{"formula": "Na on GaP(110)", "xc": "r²SCAN with HSE06 band edges", "remark": "this method failed a lab check: a barrier's change between two contacts on one III–V crystal; this method failed a lab check: a barrier's change between two nitrides or other such compounds on Si or Ge", "electron barrier [eV]": 1.03, "hole barrier [eV]": 1.21, "experiment": "Na on GaP: Schottky barrier for holes = 1.1 eV ((110) face, laterally homogeneous, image-force corrected, I/V)"}
{"formula": "monolayer InSe on VS2", "xc": "r²SCAN+rVV10 with HSE06 band edges", "remark": "this method failed a lab check: a barrier's change between two contacts, against spectra", "electron barrier [eV]": 1.35, "hole barrier [eV]": 1.06}
{"formula": "Cmcm ScGe2(010)/P6_3mc GaN(11-20) contact", "xc": "r²SCAN+rVV10 with HSE06 band edges", "remark": "this method failed a lab check: a barrier's change between two metals on one substrate", "electron barrier [eV]": 0.521, "hole barrier [eV]": 2.68}
{"formula": "Fm-3m NbC(100)/R-3 BaSnF6(10-10) contact", "xc": "r²SCAN+rVV10 with HSE06 band edges", "remark": "this method failed a lab check: a barrier's change between two metals on one substrate", "electron barrier [eV]": 0.916, "hole barrier [eV]": 6.84}
{"formula": "P6_222 NbSi2(0001)/Fd-3m Ge(100) contact, fit 3", "xc": "r²SCAN+rVV10 with HSE06 band edges", "remark": "this method failed a lab check: a barrier's change between two metals on one substrate", "electron barrier [eV]": 0.656, "hole barrier [eV]": 0.0145}
{"formula": "Fm-3m PtIn2(111) on P63mc MgTe(10-10)", "xc": "r²SCAN+rVV10 with HSE06 band edges", "remark": "this method failed a lab check: a barrier's change between two metals on one substrate", "electron barrier [eV]": 1.80, "hole barrier [eV]": 1.31}
{"formula": "P-6m2 NbN(10-11) on Fd-3m MgAl2O4(110), fit 2", "xc": "r²SCAN+rVV10 with HSE06 band edges", "remark": "this method failed a lab check: a barrier's change between two metals on one substrate", "electron barrier [eV]": 2.78, "hole barrier [eV]": 4.49}
{"formula": "Fm-3m HfN(100)/Fm-3m MgO(100) contact, fit 2", "xc": "r²SCAN+rVV10 with HSE06 band edges", "remark": "this method failed a lab check: a barrier's change between two metals on one substrate", "electron barrier [eV]": 1.67, "hole barrier [eV]": 5.02}
{"formula": "Fm-3m NdSe(100) on F-43m GaAs(100)", "xc": "r²SCAN+rVV10 with HSE06 band edges", "remark": "this method failed a lab check: a barrier's change between two metals on one substrate; 4f levels left out", "electron barrier [eV]": 0.688, "hole barrier [eV]": 0.617}
{"formula": "1L-PtSe2 contacted by Pt(100)", "xc": "r²SCAN+rVV10 with HSE06 band edges", "remark": "this method failed a lab check: a barrier's change between two contacts, against spectra", "electron barrier [eV]": 1.12, "hole barrier [eV]": 0.619}
{"formula": "P63/mmc Ti2AlN(0001) on P4/nmm SnO(001)", "xc": "r²SCAN+rVV10 with HSE06 band edges", "remark": "this method failed a lab check: a barrier's change between two metals on one substrate", "electron barrier [eV]": -0.106, "hole barrier [eV]": 0.348}
{"formula": "RhSi/GaAs(001)", "xc": "r²SCAN with HSE06 band edges", "remark": "this method failed a lab check: a barrier's change between two contacts on one III–V crystal; this method failed a lab check: a barrier's change between two nitrides or other such compounds on Si or Ge", "electron barrier [eV]": 0.666, "hole barrier [eV]": 0.560}
{"formula": "P6_3/mmc Co(10-11)/P3_121 BeF2(10-10) contact", "xc": "r²SCAN+rVV10 with HSE06 band edges", "remark": "this method failed a lab check: a barrier's change between two metals on one substrate", "electron barrier [eV]": 3.93, "hole barrier [eV]": 7.13}
{"formula": "Fm-3m TaN(100)/R-3c Al2O3(01-12) contact", "xc": "r²SCAN+rVV10 with HSE06 band edges", "remark": "this method failed a lab check: a barrier's change between two metals on one substrate", "electron barrier [eV]": 3.72, "hole barrier [eV]": 4.47}
{"formula": "Ir(001)/SnO2(100) interface", "xc": "r²SCAN+rVV10 with HSE06 band edges", "electron barrier [eV]": 0.227}
{"formula": "P-3m1 Ti2O(01-11)/P6_3mc AlN(11-20) contact, fit 2", "xc": "r²SCAN+rVV10 with HSE06 band edges", "remark": "this method failed a lab check: a barrier's change between two metals on one substrate", "electron barrier [eV]": 2.09, "hole barrier [eV]": 3.55}
{"formula": "Fm-3m Ir(111) on Aea2 Si2CN4(100)", "xc": "r²SCAN+rVV10 with HSE06 band edges", "remark": "this method failed a lab check: a barrier's change between two metals on one substrate", "electron barrier [eV]": 3.51, "hole barrier [eV]": 2.25}
{"formula": "1L-ZrS2 contacted by Pt(111)", "xc": "r²SCAN+rVV10 with HSE06 band edges", "remark": "this method failed a lab check: a barrier's change between two contacts, against spectra", "electron barrier [eV]": 0.758, "hole barrier [eV]": 1.23}
{"formula": "1L-arsenene contacted by TiSe2", "xc": "r²SCAN+rVV10 with HSE06 band edges", "remark": "this method failed a lab check: a barrier's change between two contacts, against spectra", "electron barrier [eV]": 1.67, "hole barrier [eV]": 0.432}
{"formula": "Hf3Si2 on GaP(001)", "xc": "r²SCAN with HSE06 band edges", "remark": "this method failed a lab check: a barrier's change between two contacts on one III–V crystal; this method failed a lab check: a barrier's change between two nitrides or other such compounds on Si or Ge", "electron barrier [eV]": 1.19, "hole barrier [eV]": 1.04}
{"formula": "Os(0001) on LaInO3(001) (orthorhombic perovskite structure)", "xc": "r²SCAN+rVV10 with HSE06 band edges", "electron barrier [eV]": 1.55}
{"formula": "Y3Si5/CdSe(10-10)", "xc": "r²SCAN with HSE06 band edges", "remark": "this method failed a lab check: a barrier's change between two contacts on one III–V crystal; this method failed a lab check: a barrier's change between two nitrides or other such compounds on Si or Ge", "electron barrier [eV]": -0.452, "hole barrier [eV]": 1.87}
{"formula": "Ga/CdSe(10-10)", "xc": "r²SCAN with HSE06 band edges", "remark": "this method failed a lab check: a barrier's change between two contacts on one III–V crystal; this method failed a lab check: a barrier's change between two nitrides or other such compounds on Si or Ge", "electron barrier [eV]": -0.175, "hole barrier [eV]": 1.59}
{"formula": "Pbcn FeAl3Si2(001) on Pm-3m BaSnO3(100)", "xc": "r²SCAN+rVV10 with HSE06 band edges", "remark": "this method failed a lab check: a barrier's change between two metals on one substrate", "electron barrier [eV]": -0.949, "hole barrier [eV]": 3.53}